* clean Ta(110), Hf atom (bonded to 4 Cl, and to 2 Ta of the surface) of intact adsorbed HfCl4, θ = 0.81 nm⁻²: RPBE ΔSCF on r²SCAN+rVV10 geometries (remark: not checked against measurements; partly dissociated, with a bond stretched by over 18%; less sure for a transition metal in a compound) EB(Hf 4f7/2) + Φ(adsorbate-free surface) − EB(Hf 4f7/2 of Hf bonded to 4 Cl in gas-phase HfCl4) -4.20 eV
* amorphous HfO2 with 6.7 OH per nm², surface Hf atom (bonded to 6 O, and to N of the adsorbate; 1.5 Å below the adsorbate-free surface's top heavy atom) beside reacted Al(NMe2)3 (turned into C6H19AlN3 (with H from the slab, on Hf and O)), coverage 0.84 per nm²: r²SCAN ΔSCF on r²SCAN+rVV10 geometries (remark: its lab check passed, but had no case like this; one small patch, and a learned potential made the glass; other products may be lower; less sure for a transition metal in a compound) Hf 4f7/2 chemical shift referenced to the substrate's own Hf 4f7/2 line 0.58 eV, initial-state component of the Hf 4f7/2 binding energy shift with respect to the substrate line 0.44 eV, final-state (screening) contribution to the Hf 4f7/2 binding energy shift from the substrate line 0.14 eV